First-principles data

amorphous In-Ga-Zn oxide (In:Ga:Zn = 1:1:2), O atom (bonded to 1 In, 1 Ga and 1 Zn; 3.48 Å from the defect) at an O vacancy (charge +2; the missing O was bonded to 2 In and 2 Zn; nearest metals In at 2.0 Å, Zn at 2.4 Å, In at 2.5 Å, Zn at 3.2 Å and Zn at 3.3 Å) / LAK on r2SCAN geometries (remark: such values missed their lab check; a learned potential made the glass; includes a lasting rearrangement of the glass) / quadrupole coupling C_Q of ¹⁷O: 4.10 MHz
hydroxylated monoclinic HfO$_2$ ($\bar{1}$11) facet with 2.3 terminal OH and 2.3 μ-OH groups per nm², surface Hf atom (bonded to 6 O, and to O of the adsorbate; 1.6 Å below the adsorbate-free surface's top heavy atom; one of 2 alike) beside the adsorbed product of the step O-H* + Ti(OiPr)4 → O-Ti(OiPr)3* + iPrOH, adsorbed at an areal density of 0.76/nm² / PBEsol ΔSCF on r2SCAN+rVV10 geometries (remark: its lab check passed, but had no case like this; the product may have lower forms; less sure for a transition metal in a compound) / core-level Hf 4f7/2 binding-energy shift (relative to the substrate's own line): 0.09 eV
tantalum disilicide (P6$_2$22, no. 180), magnesium diffusing by the vacancy mechanism, Si-site species + V_Si pair, chemical-potential range cut off by elemental precipitation or spontaneous vacancies, stability against other compounds not imposed / PBEsol on r2SCAN geometries (remark: the same calculation in r2SCAN missed its lab check; diffusion in real samples may be far faster) / activation energy of diffusion with equilibrium vacancies (Ta-rich): 2.33 eV / activation energy of diffusion with equilibrium vacancies (Si-rich): 3.21 eV
gas-phase dissociation SbMe2⁺ → SbMe + CH3⁺ / ωB97M-V//ωB97X-D3(BJ) (remark: not checked against measurements) / dissociation energy at 0 K: 4.55 eV
gas-phase ion-pair formation e⁻ + TiCpF → TiCp⁺ + F⁻ + e⁻ / ωB97M-V//ωB97X-D3(BJ) (remark: not checked against measurements) / thermochemical threshold energy at 0 K: 8.83 eV
Si(111):H (1 H per top Si) + 1.7 HF/nm², recoil ejection of SiHF2 from the surface, single trajectory, recoil energy 4.473 eV, whole SiHF$_2$ group kicked along the outward surface normal, 1 Si–Si bond to the surface, group's Si atom 0.65 Å below the topmost atom, 1.15 nm² cell, 0 K / r2SCAN molecular dynamics / gain in potential energy (at 14.8 fs): 0.63 eV / gain in potential energy (at 31.3 fs): 1.39 eV / gain in potential energy (at 50.8 fs): 2.25 eV / gain in potential energy (at 77.8 fs): 3.32 eV / gain in potential energy (at 115.3 fs): 3.77 eV
Al (Fm-3m), Ge migration by the vacancy mechanism, path: the lowest for long-range travel, on Al's site, paired with a vacancy of Al / GGA-PBEsol (remark: this method missed its lab check) / migration volume (positive if pressure raises the barrier): 3.3 Å³ / slope of the migration barrier with tensile biaxial strain in the (111) plane (minimum over orientations): -25 meV/% / slope of the migration barrier with tensile biaxial strain in the (111) plane (maximum over orientations): -7 meV/% / slope of the migration barrier with tensile strain under uniaxial stress along [100] (minimum over orientations): -39 meV/% / slope of the migration barrier with tensile strain under uniaxial stress along [100] (maximum over orientations): 12 meV/%
(110) surface of niobium carrying 0.8 Cl per nm² on the terrace, etch step *NbCl3 + *Cl → NbCl4(g) (the Nb is an adatom, and takes Cl from the terrace), lateral cell area of 1.23 nm² / rev-vdW-DF2//r2SCAN+rVV10 (remark: not checked against measurements; a higher saddle may lie on the way) / activation barrier: 0.39 eV / reverse barrier (from the adsorbed products): 0.05 eV
Mg(NH$_3$)(OH)(H$_2$O)$_4$⁺ (aq), S = 0 state in an octahedral environment / ωB97M-V/SMD//B3LYP-D4 with no outer waters / Wiberg bond order from Mg to ammonia: 0.11 / Wiberg bond order from Mg to hydroxide: 0.15 / Wiberg bond order from Mg to water: 0.08
gaseous PF3, name: phosphorus trifluoride / r2SCAN-D4//ωB97X-D3(BJ) (remark: this method's mean absolute error is over its lab check's limit) / vertical ionization energy: 11.82 eV
Y in place of Al paired with O in place of N at the 180° domain wall on (10-10) in wurtzite AlN, the zigzag inversion boundary IDB*, charge +1, defect at (0.333, 0.667, 0) and (-0.333, 0.333, 0) of the non-polar parent's cell, one defect per 93 Å² of wall / r2SCAN+rVV10 / shortest bond of Y (at its best place at the wall): 2.12 Å / Bader charge of Y (at its best place at the wall): 2.00 e / shortest bond of O (at its best place at the wall): 1.86 Å / Bader charge of O (at its best place at the wall): -1.72 e / shortest bond of Y (in its preferred domain): 2.13 Å / Bader charge of Y (in its preferred domain): 1.99 e
a-InGaZnO$_4$ (cooling rate 270 K/ps), O atom (bonded to 2 Ga and 1 Zn; 2.97 Å from the defect) at an O vacancy holding two H (charge +2; as one H on metal and a hydroxyl; the missing O was bonded to 2 In and 2 Ga; nearest metals Ga at 1.8 Å, In at 2.0 Å, Ga at 2.4 Å, In at 2.6 Å and In at 3.7 Å) / LAK on r2SCAN geometries (remark: such values missed their lab check; a learned potential made the glass) / quadrupole coupling C_Q of ¹⁷O: 4.85 MHz